First-principles data

[r2SCAN+rVV10] tetragonal Mo2Ta5As2 (I4/mmm, No. 139): mean surface energy of the equilibrium shape = 1.08 J/m², share of the equilibrium shape on its main form of face = 70 %, flatness of the equilibrium shape = 4.57, elongation of the equilibrium shape = 1, sphericity of the equilibrium shape = 0.63, formation energy of a 5 nm particle = -0.134 eV per atom
[r2SCAN+rVV10] Ge2Nb5S10 (Cmcm): mean surface energy of the equilibrium shape = 0.53 J/m², share of the equilibrium shape on its main form of face = 67 %, flatness of the equilibrium shape = 4.55, elongation of the equilibrium shape = 1.09, sphericity of the equilibrium shape = 0.64, formation energy of a 5 nm particle = -0.990 eV per atom
[r2SCAN meta-GGA] tetragonal OsTl2O6 (P42/mnm, No. 136): mean surface energy of the equilibrium shape = 0.29 J/m², share of the equilibrium shape on its main form of face = 76 %, flatness of the equilibrium shape = 1.31, elongation of the equilibrium shape = 1, sphericity of the equilibrium shape = 0.87, formation energy of a 5 nm particle = -0.845 eV per atom
[r2SCAN meta-GGA] tetragonal Al4TaTiLi2 (P4/mmm, No. 123), face: (0 0 1): mean surface energy of the equilibrium shape = 1.36 J/m², share of the equilibrium shape on its main form of face = 24 %, flatness of the equilibrium shape = 1.42, elongation of the equilibrium shape = 1, sphericity of the equilibrium shape = 0.92, formation energy of a 5 nm particle = -0.095 eV per atom
[r2SCAN meta-GGA] SrPtO3 (Pbca): mean surface energy of the equilibrium shape = 0.78 J/m², share of the equilibrium shape on its main form of face = 48 %, flatness of the equilibrium shape = 1.1, elongation of the equilibrium shape = 3.23, sphericity of the equilibrium shape = 0.78, formation energy of a 5 nm particle = -1.604 eV per atom
[r2SCAN+U] cubic NbCu3O4 (I23, No. 197) (remark: with most of the surface rearranged): mean surface energy of the equilibrium shape = 0.39 J/m², share of the equilibrium shape on its main form of face = 100 %, flatness of the equilibrium shape = 1, elongation of the equilibrium shape = 1, sphericity of the equilibrium shape = 0.81, formation energy of a 5 nm particle = -1.487 eV per atom
[r2SCAN+rVV10] tetragonal NbScBa3O6Br (P4/nmm, No. 129): mean surface energy of the equilibrium shape = 0.42 J/m², share of the equilibrium shape on its main form of face = 73 %, elongation of the equilibrium shape = 1
[r2SCAN meta-GGA] Hf16Ta2CdGa4C12Bi4 (P2/m): mean surface energy of the equilibrium shape = 0.20 J/m², share of the equilibrium shape on its main form of face = 92 %, flatness of the equilibrium shape = 20.33, elongation of the equilibrium shape = 1, sphericity of the equilibrium shape = 0.29
[r2SCAN meta-GGA] trigonal Al3KSi2F18 (P-3m1, No. 164): mean surface energy of the equilibrium shape = 0.33 J/m², share of the equilibrium shape on its main form of face = 49 %, flatness of the equilibrium shape = 2.51, elongation of the equilibrium shape = 1, sphericity of the equilibrium shape = 0.80, formation energy of a 5 nm particle = -3.548 eV per atom
[r2SCAN meta-GGA] orthorhombic Sr2RuO4 (SRO214) (Pbam, No. 55): mean surface energy of the equilibrium shape = 0.82 J/m², share of the equilibrium shape on its main form of face = 50 %, flatness of the equilibrium shape = 1.03, elongation of the equilibrium shape = 1.85, sphericity of the equilibrium shape = 0.86, formation energy of a 5 nm particle = -2.173 eV per atom
[r2SCAN meta-GGA] tetragonal Sn4CuNi17TeSe3 (P4mm, No. 99): mean surface energy of the equilibrium shape = 0.65 J/m², share of the equilibrium shape on its main form of face = 69 %, flatness of the equilibrium shape = 4.28, elongation of the equilibrium shape = 1, sphericity of the equilibrium shape = 0.65, formation energy of a 5 nm particle = -0.065 eV per atom
[r2SCAN+rVV10] monoclinic AlZn2CuP8 (P21/c, No. 14): mean surface energy of the equilibrium shape = 0.89 J/m², share of the equilibrium shape on its main form of face = 42 %, flatness of the equilibrium shape = 1.1, elongation of the equilibrium shape = 1.01, sphericity of the equilibrium shape = 0.91, formation energy of a 5 nm particle = -0.160 eV per atom